Simulation summary

PdIn₆ intermetallic (P4/mmm, No. 123), neutral indium vacancy (site 2 of 3), 28-atom host supercell / r2SCAN+SOC / mean density of states in a window of roughly ±0.4 eV centred on E_F: 0.451 states/eV per atom